First-principles data

We ran DFT (PBEsol) on Y on Si's site in 3C-SiC (F-43m) (charge +1, 2 unpaired electrons) (remark: from a small supercell, whose images affect the defect strongly) and found that its on-site force constant of Y (softest direction) is 15.0 eV/Å², its on-site force constant of Y (intermediate direction) is 17.1 eV/Å² and its on-site force constant of Y (stiffest direction) is 18.7 eV/Å².